- amorphous SiO2 surface with an F coverage of 4.1 nm⁻², ligand transfer F* + AlCl2(CH3) → Cl* + AlFCl(CH3), which hands Cl to a top Si atom (originally bonded to 3 O and 1 F), A = 1.45 nm² per surface cell: transition-state theory on HSE06-D3(BJ)//r²SCAN+rVV10 (remark: r2SCAN+rVV10 missed its lab check on barriers; a higher saddle may lie on the way; one patch of a glass that a learned potential made; the products lie above the transition state; the surface is metastable, as it has a lower form) log10 of the rate per vacant site in s⁻¹ for barrier crossing from the gas phase, 1 Torr and 150 °C -2.4, log10 of the rate per vacant site in s⁻¹ for barrier crossing from the gas phase, 1 Torr and 250 °C -1.9, log10 of the rate per vacant site in s⁻¹ for barrier crossing from the gas phase, 1 Torr and 350 °C -1.5, log10 of the rate constant (s⁻¹) from the adsorbed state at 150 °C -0.2, log10 of the rate constant (s⁻¹) from the adsorbed state at 250 °C 2.2, log10 of the rate constant (s⁻¹) from the adsorbed state at 350 °C 3.8
- clean Ag(111) single-crystal surface, ordered monolayer of the phosphonic acid C12H27O3P (R-PO(OH)2 → RPO3* + H2, R = dodecyl), molecules packed at 3.47 per nm², 1 to a cell: rev-vdW-DF2 (remark: not checked against measurements) energy of reaction per attached molecule starting from the unfunctionalised substrate and the gas (negative if downhill) -0.79 eV, ΔE_rxn per unit area (vs uncoated surface + gas, negative if exothermic) -2.7 eV/nm², work function Φ of the uncoated substrate 4.76 eV
- monoclinic zirconium oxide, Ag-for-Zr substitution, total spin moment of 1 μB in the 0 charge state and 0 μB in the -1 charge state: DD-r²SCAN (remark: one charge is never the lowest (negative U); the same atoms are lower as another defect; the host also self-traps holes; such barriers missed their lab check, and real ones can be far lower) Marcus hole-capture barrier, q = -1 0.00 eV
- 4H-silicon carbide, Ti-for-Si substitution paired with F in an interstitial position, 4H polytype, charge 0, spin 1/2, on the quasi-cubic site of Si, about Cs symmetry, nucleus: C with 4 Si at 1.86 to 1.89 Å, 3.89 Å from the atom with the most spin, mean of 2 alike: PBEsol on HSE06 geometries (remark: this charge is never the stable one) ¹³C Fermi contact term a 17.3 MHz, anisotropic ¹³C HFC A_aniso (A∥ = A_iso + 2A_aniso) 0.97 MHz, net spin within the atom's Voronoi cell 0.012 electrons
- zinc-blende gallium antimonide (F-43m, No. 216), Sb monovacancy, charge +1, atom: Ga with 3 Sb at 2.60 to 2.61 Å, 3.2 Å from the defect: r²SCAN Ga Bader charge q (ground state) 0.31 e, shift in the QTAIM atomic charge of Ga from its value in the defect-free crystal 0.00 e
- hydroxylated bixbyite In2O3(111), with 3.4 bridging OH per nm², C atom (in C4H12NSi; bonded to 2 H, N and C; one of 2 alike) of the adsorbed product of the step O-H* + SiH2(NEt2)2 → O-SiH2(NEt2)* + HNEt2, coverage 0.56 per nm²: r²SCAN on r²SCAN+rVV10 geometries (remark: the product may have lower forms) ground-state QTAIM charge of C 0.26 e, net Bader charge of the core-ionized carbon atom, core-hole charge included -0.78 e, adsorbate Bader electron gain in the core-hole state (overstates charge transfer) 0.17, CLS_max − CLS_min for C 1s over like atoms (initial state) 0.20 eV
- interstitial-type O defect near the boundary of non-crystalline HfO2 on non-crystalline Al2O3, 1.5 Å from interface 1 in a-Al2O3, bonded to 2 O for q = +2 and to 2 Al + 1 Hf for q = -2: HSE06 (remark: one site in one model) total spin magnetization in charge state -1 1 μ_B, O–Al bond length, the shortest bond of the O atom, in charge state -1 1.818 Å, IAO-based partial atomic charge on O at total charge -1 -0.72 e, largest atomic Hirshfeld spin population, on O, charge state -1 0.54 μ_B
- Al(acac)Cl2* → AlCl2* + acac* on the Al-terminated NiAl(100) surface, acac: acetylacetonate: harmonic transition-state theory on RPBE//rev-vdW-DF2 (remark: DFT didn't follow the whole path) log10 of the reverse reaction rate per site in s⁻¹ at unit coverages and 300 °C 10.6, reactive sticking coefficient at 300 °C (log10) 0.0
- transition state of the gas-phase abstraction Mo((CH3)3CN)2(N(CH3)2)2 + CH3 → Mo(CH3C(CH2)(CH3)N)((CH3)3CN)(N(CH3)2)2 + CH4, doublet-state reaction: ωB97X-D3(BJ) C···H separation in the bond undergoing cleavage 1.34 Å, C-H Mayer bond order (breaking bond) 0.51, r_C–H (forming bond) 1.35 Å, Mayer bond order of the forming C-H bond 0.55
- rutile SnO2 (P42/mnm), N on O's site next to N on O's site, charge +2, C1 symmetry, local vibrational mode: the only one, mainly a stretch of N-N: r²SCAN KE(N)/KE(mode) for one of the defect's two N atoms 0.51, mode kinetic energy fraction on the second of the defect's two N atoms 0.49, angle of the mode eigenvector to the crystallographic c axis at one of the defect's two nitrogen atoms 53 degrees
- cubic BAs (F-43m), Ti on B's site, net spin 1 μB at charge 0 and 2 μB at charge -1: r²SCAN + one-dimensional multiphonon theory with HSE06 coupling (remark: other routes probably dominate; such values missed their lab check badly, and real capture can be far faster) direct multiphonon electron capture cross-section at room temperature, charge state 0 1.3e-21 cm²
- amorphous Ga2O3, O atom (bonded to 3 Ga; 3.00 Å from the defect) at an O vacancy (charge +2; the missing O was bonded to 3 Ga; nearest metals Ga at 2.3 Å, Ga at 2.3 Å, Ga at 2.5 Å, Ga at 3.1 Å and Ga at 3.1 Å): r²SCAN (remark: such values missed their lab check; a learned potential made the glass) oxygen-17 quadrupolar coupling C_Q 4.98 MHz, asymmetry parameter η of the electric field gradient tensor 0.33
- Se substituted for the threefold-coordinated N of a dangling bond backed by three Ga, near the interface of Si3N4 with the polar faces of Al0.25Ga0.75N, distance from interface 2 1.0 Å, within Al0.25Ga0.75N, (000-1) N-face in contact with Si3N4: HSE06 (remark: one site in one model; not checked against measurements) passivation reaction energy (negative if exothermic) exchanging atoms with trigonal Se and N2 molecules (Fermi level at mid-gap of Al0.25Ga0.75N) -0.50 eV
- beryllium telluride (BeTe) (F-43m, No. 216), under uniaxial tension along [111], all other stress components relaxed: r²SCAN bond distance r_Be–Te (bond with the largest elongation, ε_tensile = 0%) 2.452 Å, bond distance r_Be–Te (bond with the largest elongation, ε_tensile = 1%) 2.469 Å, bond distance r_Be–Te (bond with the largest elongation, ε_tensile = 2.5%) 2.495 Å, bond distance r_Be–Te (bond with the largest elongation, ε_tensile = 5%) 2.545 Å, bond distance r_Be–Te (bond with the largest elongation, ε_tensile = 7.5%) 2.605 Å, bond distance r_Be–Te (bond with the largest elongation, ε_tensile = 10%) 2.679 Å
- H interstitial near the amorphous Al2O3/bixbyite In2O3(001) interface, bixbyite In2O3, 2.3 Å from interface 1, O CN = 1 at q = +1, In CN = 2 at q = -1: r²SCAN (remark: one site in one model; shallow levels aren't counted) charge state stable throughout the bixbyite In2O3 bandgap 1 e
- a Ga vacancy near the interface of amorphous SiO2 on amorphous InGaZnO4, 2.6 Å into the amorphous InGaZnO4 from interface 1: r²SCAN (remark: one site in one model; one charge is only metastable; the glass itself may hold the carrier; the defect moves or rebonds away from this site; includes a wider rearrangement of the stack; an unsure charge correction; the same calculation in HSE06 missed its lab check) defect level (+3/+2) above EV of a-InGaZnO4 -0.11 eV